* ZnMn₆GeN₂ (space group P4/mmm, tetragonal), neutral Zn-on-Ge antisite defect, cell size N_atoms = 40: HSE06 hybrid DFT net spin moment of the cell 88.22 μB, largest spin moment on one atom 3.564 μB
* sodium barium ruthenium oxide (NaBa₃Ru₂O₉) (space group P6₃/mmc, hexagonal), Ir substituting for Ru, 1/4 substitution: r2SCAN+rVV10 (remark: not the ground state; doubtful) net spin moment of the cell 5 μB, largest spin moment on one atom 1.495 μB